Simulation summary

compound; system; theory; remark; ¹⁷O quadrupolar coupling constant C_Q [MHz]
InGaZnO4 (amorphous, quench rate = 270 K/ps); "O atom (bonded to 2 In and 2 Zn; 2.72 Å from the defect) at an O vacancy holding one H (charge +1; as H on metal; the missing O was bonded to 1 In and 2 Zn; nearest metals Zn at 1.8 Å, In at 2.2 Å, Zn at 2.3 Å, In at 2.8 Å and Ga at 3.1 Å)"; HSE06 on r2SCAN geometries; "such values missed their lab check; a learned potential made the glass; includes a lasting rearrangement of the glass; the sign means little, as η is near 1"; -2.34